DFT results

We ran HSE06 on a (100) slab of orthorhombic antimony oxysulfide (Cmc21) (7.7 Å thin film) and found that its γ_surf is 0.18 J/m2.
When the neutral H interstitial in cubic InZr7 (Fm-3m) (32-site supercell) is calculated with PBEsol, the density of states within about 0.4 eV of the Fermi energy is 1.327 states/eV per atom.
When a (100) slab of orthorhombic aluminum oxide (Cmc21) (9.7 Å thin film) is calculated with PBEsol, the ionization energy is 8.62 eV.
When trigonal CoSnMgF6 (P312) is calculated with HISS, the effective mass of electrons is 0.95 m₀.
When a (110) slab of tetragonal In4RhSc5 (P4/mmm) (8.9 Å thin film) is calculated with LDA (remark: doubtful), the magnetic moment per atom is 0.00 μB/atom.
We ran PBEsol on cubic barium yttrium oxide (Fd-3m) and found that its ⟨ε∞⟩ is 3.986, its mean long-wavelength refractive index is 1.996 and its ne − no is 0.000.
We ran r²SCAN on the (11-20) surface of Na2ScO6I (R-3) (11.0 Å film) and found that its γ_surf is 1.51 J/m2.
We ran r2SCAN+D3(BJ)-ATM on Re replacing Si in Mn5Si3-type pentatitanium trisilicide (site fraction 1/12) and found that its substitution energy E_sub is 2.52 eV.
When a neutral Sb antisite on the vanadium site in monoclinic VSbO5 (C2/c) (28-atom cell, μi = μi(pure element)) is calculated with r2SCAN+D3(BJ)-ATM (remark: doubtful: it includes the strain energy of another functional's geometry), the E_form is 4.77 eV.
We ran MACE-MPA-0 (machine-learned potential) on Cu replacing Ni (5-fold site) in tetragonal Ni2TiSi3 (I4/mmm) (site fraction 1/16) and found that its substitution energy E_sub is 1.52 eV.
When Ag replacing Zn in cubic ZnFe4Ti (F-43m) (site fraction 1/4) is calculated with BEEF-vdW (remark: doubtful: it includes the strain energy of another functional's geometry), the substitution energy E_sub is 0.91 eV.
We ran r2SCAN+rVV10 on Pb substituting for P in BaAu2P4 (Fddd) (1 in 16) and found that its substitution energy E_sub is 1.49 eV.
We ran LDA on a (010) slab of monoclinic B4NP2As (Cm) (6.1 Å thin film) and found that its ionization energy is 5.82 eV.
We ran vdW-DF3-opt2 on the neutral Sn self-interstitial in trigonal ordered Sn0.5Ge0.4375Si0.0625 (P3m1) (48-atom cell, μi = μi(pure element)) (remark: doubtful: it includes the strain energy of another functional's geometry) and found that its E_form is 1.24 eV.
When a (10-10) slab of hexagonal RhIrTa (P63/mmc) (11.4 Å thin film) is calculated with rMS-RPBEl (remark: doubtful: it includes the strain energy of another functional's geometry), the γ_surf is 2.47 J/m2.
When a (010) slab of monoclinic Ni3TlO6 (C2/m) (12.7 Å thin film) is calculated with HSE06, the EA is 5.09 eV.
We ran r²SCAN on a (11-20) slab of rhombohedral NiCo3Ir (R3m) (6.4 Å thin film) and found that its γ_surf is 2.47 J/m2.
We ran r²SCAN on a neutral In vacancy (site 1 of 2) in rhombohedral GaIn2N3 (R3) (24-site supercell) and found that its net spin magnetic moment per cell is 3 μB and its maximum atom-resolved spin moment is 0.612 μB.
When Mg5CdSe6 (C2/m) is calculated with r²SCAN, the ΔEf is -1.31 eV per atom.
We ran LDA on rhombohedral ordered In0.5Ga0.5As (R-3m) and found that its density of states within about 0.4 eV of the Fermi energy is 0.509 states/eV per atom.
We ran HISS on the (100) surface of VOF (Pnma) (10.5 Å film) and found that its magnetic moment per atom is 0.67 μB/atom.
When cubic AlWTaTi (F-43m) is calculated with HSE06, the density of states within about 0.4 eV of the Fermi energy is 0.366 states/eV per atom.
We ran SevenNet-l3i5 (machine-learned potential) on Se replacing Sb in rhombohedral Ca8SrSb6 (R-3) (site fraction 1/12) and found that its substitution energy E_sub is -1.48 eV.
When Hf substituting for Ti in D019 Ti3In (P63/mmc) (1 in 18) is calculated with r²SCAN, the density of states within about 0.4 eV of the Fermi energy is 1.108 states/eV per atom.
We ran r2SCAN+D3(BJ) on a neutral Sb vacancy (next to 1 Se and 5 Te) in triclinic Sb2SeTe2 (P-1) (30-atom cell, μi = μi(pure element)) and found that its E_form is 1.55 eV.
When orthorhombic Al5GaP3Sb3 (Pmm2) is calculated with LDA (remark: doubtful: it includes the strain energy of another functional's geometry), the ΔEf is -0.33 eV per atom.
We ran PBEsol+DMFT on tetragonal Al3Fe2 (I4/mmm) and found that its largest paramagnetic-state d-shell local moment at long times is 0.299 μB, its largest unscreened (instantaneous) d-shell local moment is 1.625 μB and its quasiparticle mass renormalization is 1.450.
We ran HSE06 on Pb substituting for Al (next to 5 Al, 4 Co and 1 Sc) in ScCo4Al8 (Immm) (1 in 16) and found that its substitution energy E_sub is 1.84 eV.
When a sheet of OsO2Cl2 (I4/mmm) (2 layers) is calculated with LDA (remark: doubtful), the magnetic moment per atom is 0.00 μB/atom.
We ran MS-PBEl on a (11-20) slab of rhombohedral ordered YTe0.5S0.5 (R3m) (5.9 Å thin film) and found that its work function is 2.97 eV.
When the (010) surface of Y2ScZr3N6 (C2/m) (4.9 Å film) is calculated with HSE06, the density of states within about 0.2 eV of the Fermi energy is 0.303 states/eV per atom.
We ran r²SCAN on the neutral P self-interstitial in rhombohedral Sc8P3Te3S (R-3m) (30-atom cell, μi = μi(pure element)) and found that its E_form is -3.82 eV.